DFT results

Sc2InAl3N6 in C2/m, no. 12; PET-OMat-S (machine-learned potential) (remark: without LO-TO splitting); maximum zone-center phonon frequency (no LO-TO splitting) 719 cm⁻¹
ZrPtSe4 in P2/c, no. 13; PET-MAD-S 1.6+D3(BJ) (machine-learned potential) (remark: without LO-TO splitting); maximum zone-center phonon frequency (no LO-TO splitting) 245 cm⁻¹